- YPdB4 (I4/mmm): r2SCAN meta-GGA mean Y Bader volume 13.8 Å^3, mean Pd Bader volume 16.4 Å^3, mean B Bader volume 9.0 Å^3
- NiTa8C4S8 (R-3m): r2SCAN meta-GGA ρλ along the worst axis 166 ×10⁻¹⁶ Ω m², charge-current spin polarization P_j 9 %
- BiPdO3 (P21/m, monoclinic): r2SCAN meta-GGA stiffness matrix element C46 -9.5 GPa
- Ba2NiTe4O10Cl2 (P-1): r2SCAN+U shifted to the HSE06 gap principal refractive index at 589 nm (axis inclined 46° to c) 1.89, n (λ = 589 nm, E at 30° to b) 1.98, principal refractive index at 589 nm (axis inclined 45° to c) 2.06